Calculated properties

1. α-cristobalite SiO₂(101) with a single-silanol density of 4.9 nm⁻², reaction O-Al(OH)(OiPr)* + H2O → O-Al(OH)2* + iPrOH (co-reactant's ligand exchange; following O-H* + AlMe2(OiPr) → O-AlMe(OiPr)* + CH4 and then O-AlMe(OiPr)* + H2O → O-Al(OH)(OiPr)* + CH4; the grafted Al is bonded to one O and one OH of the surface), periodic cell with a 1.63 nm² cross section: RPBE//r2SCAN+rVV10 (remark: r2SCAN+rVV10 missed its lab check on barriers) reaction barrier with respect to the adsorbed initial state 0.25 eV, ETS relative to the separated reactants -0.35 eV, activation barrier for the reverse reaction, starting from the adsorbed products 0.17 eV, overall barrier height including desorption, max(Ej − Ei) over all states i and later states j 0.41 eV